Calculations on a Fe(Si) center in Hf5Si3 in No. 193 (1-in-12 replacement) with DFT (PBEsol) yield a ΔE_sub of 2.3 eV.
With PET-OMat-S (machine-learned potential), we obtain for a Cd(Zn) center in ZnSc3N2 in No. 194 (1-in-8 replacement) a ΔE_sub of -0.1 eV.
Calculations on a Ge(In) center (next to 3 As and 1 Sb) in ordered In0.25Al0.75As0.125Sb0.875 in No. 156 (1-in-6 replacement) with hybrid DFT (HSE06) (remark: doubtful: it includes the strain energy of another functional's geometry) yield a ΔE_sub of 1.5 eV.
Calculations on a Cs(Ba) center (site 2 of 3) in La3Ba5S8 in No. 166 (1-in-10 replacement) with PET-OMAD-S (machine-learned potential) yield a ΔE_sub of 1.7 eV.
Calculations on Sn substituting for Sb in Nb2CSb in R-3m (1 in 13) with DFT (PBEsol) (remark: doubtful) yield a ΔE_sub of 0.0 eV.
Calculations on a Fe(Ir) center in AlCoIrTi in No. 216 (1-in-8 replacement) with DFT (PBEsol) yield a ΔE_sub of 0.8 eV.
With DFT (r2SCAN), we obtain for a S(O) center (next to 2 Al and 1 Ru) in AlRuO4 in No. 14 (1-in-24 replacement) (remark: doubtful: the cells may be in different spin or electronic states, so their differences needn't come from the stated change) a ΔE_sub of 3.3 eV.
With mBEEF, we obtain for Hf substituting for K in KNbO3 in Pm (1 in 6) (remark: doubtful: it includes the strain energy of another functional's geometry) a ΔE_sub of 0.7 eV.
Calculations on a Co(Ru) center in Al6Ru in No. 63 (1-in-4 replacement) with SCAN+rVV10 (remark: doubtful: it includes the strain energy of another functional's geometry) yield a ΔE_sub of 1.3 eV.
Calculations on a Mg(Si) center in pyrite-type SiN2 (1-in-16 replacement) with DFT (PBEsol) yield a ΔE_sub of 4.6 eV.
Calculations on a H(O) center (site 1 of 3) in thortveitite-type dicalcium diarsenate (1-in-21 replacement) with DFT (PBEsol) (remark: doubtful: the cell's symmetry or starting geometry may have kept it from a lower structure) yield a ΔE_sub of 3.2 eV.
With r2SCAN+rVV10, we obtain for Zr substituting for Ag in AgGaTe2 in I-42d (1 in 8) a ΔE_sub of 0.9 eV.
With WC, we obtain for a Sn(Ga) center in GaAu2BaGe in No. 67 (1-in-6 replacement) (remark: doubtful: it includes the strain energy of another functional's geometry) a ΔE_sub of 0.0 eV.
With DFT (r2SCAN), we obtain for a Lu(Ta) center in ditantalum silicide (Ta2Si) in No. 140 (1-in-16 replacement) a ΔE_sub of 0.6 eV.
With MACE-MPA-0 (machine-learned potential), we obtain for Al substituting for Ge in Sr2NiGe in R3m (1 in 7) a ΔE_sub of 0.9 eV.
With hybrid DFT (HSE06), we obtain for a Ga(Zn) center in ordered Cd0.5Zn0.5O in No. 122 (1-in-8 replacement) (remark: doubtful: it includes the strain energy of another functional's geometry) a ΔE_sub of -1.0 eV.